an extra H atom in amorphous Pd78Cu6Si16, in one cell, at the highest saddle of the easiest endless path, with nearby atoms Pd 1.66, Pd 1.72, Pd 1.74 Å away, without zero-point energy
functional: DFT-r2SCAN
remark: this method missed its lab check on diffusion barriers; for H in metallic glasses such barriers are mostly above the measured ones; a learned potential made the glass
permeability activation energy E_Φ per atom referenced to H2(g): 0.10 eV
activation energy for diffusion: 0.38 eV

Na atom inserted into amorphous ZnSnO3, defect charge +1, ensemble average over cells
functional: DFT-r2SCAN
remark: a learned potential made the glass
Q_Bader(Na) at the initial minimum of the migration path: 0.87 e
net magnetic moment (spin) before the hop: 0 μ_B
closest-atom distance from Na at the starting site for migration: 2.21 angstrom
lattice strain energy of the amorphous network before the migration jump: 0.63 eV

bare TiN(100), surface N atom (bonded to 5 Ti, and to Si of the adsorbate; 0.3 Å above the adsorbate-free surface's top heavy atom) beside intact adsorbed Si2Cl6, coverage 0.86 per nm²
functional: r²SCAN ΔSCF on r²SCAN+rVV10 geometries
remark: its lab check passed, but had no case like this; partly dissociated, with a bond stretched by over 18%
N 1s core-level binding energy (CLBE, Fermi-level reference, aligned to one measured peak): 397.30 eV
XPS chemical shift of N 1s from the substrate component: 0.08 eV
N 1s initial-state shift vs. the substrate line: 0.02 eV
relaxation contribution to the N 1s chemical shift with respect to the substrate peak: 0.06 eV

cleavage of the Ge–O bond by NH3 in water for the Ge(OH)3-OSiH3 cluster model of oxidized SiGe, extra explicit waters: 3, etchant: 1 M, mechanism: associative
functional: B3LYP-D4/C-PCM
remark: this method missed its lab check
free energy rise between the two structures that determine the ωB97M-V barrier (25 °C): 65.0 kJ mol⁻¹

the product complex of the gas-phase protolysis Ti(N(CH3)2)4 + NH3 → Ti(N(CH3)2)3(NH2) + HN(CH3)2, singlet
functional: r²SCAN-D4//ωB97X-D3(BJ)
remark: not checked against measurements
relative enthalpy ΔH at 298 K (isolated reactants taken as zero): -20.8 kJ mol⁻¹

CHCHCHCHC + O → CCHCHCHC + OH reaction with all species adsorbed on Ru(10-11)
functional: harmonic transition-state theory on rev-vdW-DF2
remark: this method missed its lab check on barriers
log10 of the forward rate constant in s⁻¹ at 200 °C, per site at unit coverages: 0.1
log10 of the forward rate constant in s⁻¹ at 300 °C, per site at unit coverages: 2.4
log10 of the forward rate constant in s⁻¹ at 400 °C, per site at unit coverages: 4.0
log10 of the reverse reaction rate per site in s⁻¹ at unit coverages and 300 °C: 4.6

Cu in Fm-3m, Zr_Cu-N_i pair, separated by 1.99 Å, 4 host atoms adjacent to both, 5 Cu around N, 108-site supercell
functional: DFT-r2SCAN
minimum N-Cu distance: 1.90 angstrom

TiPtSi in Pnma, r2SCAN structure, axes b < a < c
functional: DFT-r2SCAN
Fermi velocity averaged over the Fermi surface: 2.41 ×10⁵ m/s

gas-phase dissociative ionization e⁻ + WOCl4(OMe2) → WOCl3(OMe2)⁺ + Cl + 2 e⁻
functional: r²SCAN-D4//ωB97X-D3(BJ)
remark: not checked against measurements
0 K thermochemical threshold energy: 10.20 eV

O vacancy near the interface of monoclinic HfO2 with its (001) face on amorphous SiO2, depth 3.4 Å into m-HfO2 measured from interface 1, 3 Hf neighbours
functional: DFT-HSE06
remark: one site in one model; this method missed its lab check; includes rebonding
mass-weighted distortion ΔQ (0/-2): 9.2 amu^½ Å

amorphous In-Ga-Zn oxide (In:Ga:Zn = 2:1:2), O atom (bonded to 3 In and 1 Zn; 2.88 Å from the defect) at an O vacancy holding two H (charge +2; as one H on metal and a hydroxyl; the missing O was bonded to 2 In, 1 Ga and 1 Zn; nearest metals Zn at 1.9 Å, In at 2.2 Å, Ga at 2.4 Å, In at 2.6 Å and Zn at 3.2 Å)
functional: HSE06 on r²SCAN geometries
remark: such values missed their lab check; a learned potential made the glass
¹⁷O quadrupolar coupling constant C_Q: 3.35 MHz

the reaction TaNI4* → TaNI3* + I* on N-terminated ε-TaN(10-11)
functional: RPBE//rev-vdW-DF2
transition-state energy relative to the adsorbed reactant: 0.00 eV

freestanding (-111)-oriented monoclinic HfO2 (P21/c) thin film with a thickness of 3 cation layers, uncovered surfaces
functional: HSE06 on r²SCAN+rVV10 geometries
remark: not checked against measurements; the k-mesh can miss a band edge
ionization energy averaged over both surfaces: 7.54 eV
electron affinity E_vac − E_C (avg. of both sides): 1.99 eV
calculated electronic band gap (counting any surface states): 5.55 eV

a-InGaZnO4 model prepared by cooling at 270 K/ps, O atom (bonded to 1 In, 1 Ga and 1 Zn; 3.64 Å from the defect) at interstitial H (charge -1; as a hydroxyl; nearest metals Ga at 2.4 Å, In at 2.6 Å, In at 2.6 Å, Zn at 3.0 Å and Ga at 3.2 Å)
functional: DFT-r2SCAN
remark: such values missed their lab check; a learned potential made the glass; it may ionize in a larger cell; metals trap two of the electrons, and in HSE06 such forms are almost never as stable as charge +1; includes a lasting rearrangement of the glass; the sign means little, as η is near 1
¹⁷O quadrupolar coupling constant C_Q: -3.94 MHz
electric field gradient asymmetry parameter: 0.94

amorphous oxide with a metal composition of In:Ga:Zn = 1:4:1, O atom (bonded to 1 Ga and 3 Zn; 3.55 Å from the defect) at an O vacancy holding one H (charge +1; as H on metal; the missing O was bonded to 3 Ga; nearest metals Ga at 1.8 Å, Ga at 2.0 Å, Ga at 2.2 Å, Ga at 3.1 Å and Zn at 3.1 Å)
functional: LAK on r²SCAN geometries
remark: such values missed their lab check; a learned potential made the glass
¹⁷O quadrupolar coupling constant C_Q: 2.57 MHz

isolated Te⁰–Xe⁰ atom pair, most stable electronic state found within the spin-unrestricted approach
functional: scalar-relativistic r²SCAN
expectation value of the total spin-squared operator S² at r = 1.4 Å: 0.00
expectation value of the total spin-squared operator S² at r = 1.5 Å: 0.00
expectation value of the total spin-squared operator S² at r = 1.6 Å: 0.00
expectation value of the total spin-squared operator S² at r = 1.8 Å: 0.00
expectation value of the total spin-squared operator S² at r = 2 Å: 0.00
expectation value of the total spin-squared operator S² at r = 2.2 Å: 0.00